Calculated properties

Within r²SCAN, CaPt2Si3 (space group C2/m) is found to have an interband part of Im ε(ω) at a photon energy of 0.5 eV of 36, an interband part of Im ε(ω) at a photon energy of 0.75 eV of 33, an interband part of Im ε(ω) at a photon energy of 1 eV of 32, an interband part of Im ε(ω) at a photon energy of 1.25 eV of 30, an interband part of Im ε(ω) at a photon energy of 1.5 eV of 25 and an interband part of Im ε(ω) at a photon energy of 2 eV of 21. Within r²SCAN, Mg6Ni16Si7 (space group Fm-3m) is found to have an interband part of Im ε(ω) at a photon energy of 3 eV of 8.4 and an interband part of Im ε(ω) at a photon energy of 5 eV of 7.2. Mg2TiIr5Si2 (magnesium titanium iridium silicide) (space group P4/mbm) was studied in r²SCAN, where its interband part of Im ε(ω) at a photon energy of 3 eV equals 18 and its interband part of Im ε(ω) at a photon energy of 5 eV equals 8.6. Within r²SCAN, the Cr-Zn compound CrZn4 (space group I4/m) is found to have an interband part of Im ε(ω) at a photon energy of 3 eV of 14 and an interband part of Im ε(ω) at a photon energy of 5 eV of 6.4. Within r²SCAN, the Sc-Mg-Pt compound Sc4Mg3Pt (space group P4/mmm) is found to have an interband part of Im ε(ω) at a photon energy of 3 eV of 7.4 and an interband part of Im ε(ω) at a photon energy of 5 eV of 9.2. Within r²SCAN+rVV10, Y4NiTeSe2 (space group P2/m) is found to have an interband part of Im ε(ω) at a photon energy of 3 eV of 7.6 and an interband part of Im ε(ω) at a photon energy of 5 eV of 8.7. the La-Al compound LaAl6 (space group P4/nbm) was studied in r²SCAN, where its interband part of Im ε(ω) at a photon energy of 0.5 eV equals 56, its interband part of Im ε(ω) at a photon energy of 0.75 eV equals 65, its interband part of Im ε(ω) at a photon energy of 1 eV equals 59, its interband part of Im ε(ω) at a photon energy of 1.25 eV equals 49, its interband part of Im ε(ω) at a photon energy of 1.5 eV equals 41 and its interband part of Im ε(ω) at a photon energy of 2 eV equals 33. BaRhIrGa2 (space group P4/nmm) was studied in r²SCAN, where its interband part of Im ε(ω) at a photon energy of 0.5 eV equals 51, its interband part of Im ε(ω) at a photon energy of 0.75 eV equals 28, its interband part of Im ε(ω) at a photon energy of 1 eV equals 30, its interband part of Im ε(ω) at a photon energy of 1.25 eV equals 28, its interband part of Im ε(ω) at a photon energy of 1.5 eV equals 29 and its interband part of Im ε(ω) at a photon energy of 2 eV equals 20. Within r²SCAN, Pd6SnTe (palladium tin telluride) (space group P4/mmm) is found to have an interband part of Im ε(ω) at a photon energy of 3 eV of 11 and an interband part of Im ε(ω) at a photon energy of 5 eV of 6.6. Within r²SCAN, ScP (scandium phosphide) (space group P63/mmc) is found to have an interband part of Im ε(ω) at a photon energy of 0.5 eV of 4.4, an interband part of Im ε(ω) at a photon energy of 0.75 eV of 1.9, an interband part of Im ε(ω) at a photon energy of 1 eV of 10, an interband part of Im ε(ω) at a photon energy of 1.25 eV of 13, an interband part of Im ε(ω) at a photon energy of 1.5 eV of 12 and an interband part of Im ε(ω) at a photon energy of 2 eV of 13. Sc4Pd3Au (space group R-3m) was studied in r²SCAN, where its interband part of Im ε(ω) at a photon energy of 3 eV equals 4.9 and its interband part of Im ε(ω) at a photon energy of 5 eV equals 12. Within r²SCAN, the In-Ga-Sn compound In5GaSn2 (space group Pbam) is found to have an interband part of Im ε(ω) at a photon energy of 0.5 eV of 254, an interband part of Im ε(ω) at a photon energy of 0.75 eV of 112, an interband part of Im ε(ω) at a photon energy of 1 eV of 68, an interband part of Im ε(ω) at a photon energy of 1.25 eV of 45, an interband part of Im ε(ω) at a photon energy of 1.5 eV of 34 and an interband part of Im ε(ω) at a photon energy of 2 eV of 18. Ag3Po2Cl2 (space group C2/m) was studied in r²SCAN+rVV10, where its interband part of Im ε(ω) at a photon energy of 3 eV equals 4.3 and its interband part of Im ε(ω) at a photon energy of 5 eV equals 6.1. Within r²SCAN, ZrTi2Pd4P4 (space group Pm) is found to have an interband part of Im ε(ω) at a photon energy of 0.5 eV of 28, an interband part of Im ε(ω) at a photon energy of 0.75 eV of 29, an interband part of Im ε(ω) at a photon energy of 1 eV of 32, an interband part of Im ε(ω) at a photon energy of 1.25 eV of 30, an interband part of Im ε(ω) at a photon energy of 1.5 eV of 26 and an interband part of Im ε(ω) at a photon energy of 2 eV of 21. the Zr-Rh-Zn compound ZrRh5Zn2 (space group I4/mmm) was studied in r²SCAN, where its interband part of Im ε(ω) at a photon energy of 0.5 eV equals 72, its interband part of Im ε(ω) at a photon energy of 0.75 eV equals 54, its interband part of Im ε(ω) at a photon energy of 1 eV equals 53, its interband part of Im ε(ω) at a photon energy of 1.25 eV equals 45, its interband part of Im ε(ω) at a photon energy of 1.5 eV equals 40 and its interband part of Im ε(ω) at a photon energy of 2 eV equals 36. CaAg5Ga2 (space group Immm) was studied in r²SCAN, where its interband part of Im ε(ω) at a photon energy of 0.5 eV equals 74, its interband part of Im ε(ω) at a photon energy of 0.75 eV equals 55, its interband part of Im ε(ω) at a photon energy of 1 eV equals 33, its interband part of Im ε(ω) at a photon energy of 1.25 eV equals 29, its interband part of Im ε(ω) at a photon energy of 1.5 eV equals 21 and its interband part of Im ε(ω) at a photon energy of 2 eV equals 10. Within r²SCAN, Ho2Pd2In (space group P4/mbm) is found to have an interband part of Im ε(ω) at a photon energy of 0.5 eV of 76, an interband part of Im ε(ω) at a photon energy of 0.75 eV of 67, an interband part of Im ε(ω) at a photon energy of 1 eV of 38, an interband part of Im ε(ω) at a photon energy of 1.25 eV of 23, an interband part of Im ε(ω) at a photon energy of 1.5 eV of 18 and an interband part of Im ε(ω) at a photon energy of 2 eV of 14. Ag2BiSbTe4 (space group P2/m) was studied in r²SCAN+rVV10, where its interband part of Im ε(ω) at a photon energy of 0.5 eV equals 0.84, its interband part of Im ε(ω) at a photon energy of 0.75 eV equals 1.1, its interband part of Im ε(ω) at a photon energy of 1 eV equals 2.6, its interband part of Im ε(ω) at a photon energy of 1.25 eV equals 17, its interband part of Im ε(ω) at a photon energy of 1.5 eV equals 50 and its interband part of Im ε(ω) at a photon energy of 2 eV equals 81. Within r²SCAN, Sr2Pd3As3 (strontium palladium arsenide) (space group Immm) is found to have an interband part of Im ε(ω) at a photon energy of 3 eV of 8.9 and an interband part of Im ε(ω) at a photon energy of 5 eV of 6.2. Within r²SCAN, the Sc-Mg-Ru compound ScMg2Ru (space group Immm) is found to have an interband part of Im ε(ω) at a photon energy of 3 eV of 20 and an interband part of Im ε(ω) at a photon energy of 5 eV of 5.2. Within r²SCAN+rVV10, BiUTe (bismuth uranium telluride) (space group P4/nmm) is found to have an interband part of Im ε(ω) at a photon energy of 0.5 eV of 26, an interband part of Im ε(ω) at a photon energy of 0.75 eV of 36, an interband part of Im ε(ω) at a photon energy of 1 eV of 23, an interband part of Im ε(ω) at a photon energy of 1.25 eV of 8.8, an interband part of Im ε(ω) at a photon energy of 1.5 eV of 7.0 and an interband part of Im ε(ω) at a photon energy of 2 eV of 5.2. Within r²SCAN, the La-Cu-Sn compound LaCu2Sn (space group P63/mmc) is found to have an interband part of Im ε(ω) at a photon energy of 0.5 eV of 47, an interband part of Im ε(ω) at a photon energy of 0.75 eV of 28, an interband part of Im ε(ω) at a photon energy of 1 eV of 18, an interband part of Im ε(ω) at a photon energy of 1.25 eV of 11, an interband part of Im ε(ω) at a photon energy of 1.5 eV of 13 and an interband part of Im ε(ω) at a photon energy of 2 eV of 18. Within r²SCAN, BaPdAl9 (space group P63/mmc) is found to have an interband part of Im ε(ω) at a photon energy of 0.5 eV of 74, an interband part of Im ε(ω) at a photon energy of 0.75 eV of 74, an interband part of Im ε(ω) at a photon energy of 1 eV of 65, an interband part of Im ε(ω) at a photon energy of 1.25 eV of 53, an interband part of Im ε(ω) at a photon energy of 1.5 eV of 41 and an interband part of Im ε(ω) at a photon energy of 2 eV of 34. Within r²SCAN, the Hf-Zr-Rh-Cu compound HfZrRhCu (space group F-43m) is found to have an interband part of Im ε(ω) at a photon energy of 3 eV of 8.7 and an interband part of Im ε(ω) at a photon energy of 5 eV of 11.